Simulation summary

formula	method	remark	E_exch, barrier for swapping with a top-layer atom [eV]
isolated Cu adatom on Cu(100) with in-surface Sn at a concentration of 1/4 ML	r²SCAN+rVV10	not checked against measurements; the adatom is partly embedded, or the surface buckles under it; probably depends on the cell's size; the added element's arrangement is assumed	0.432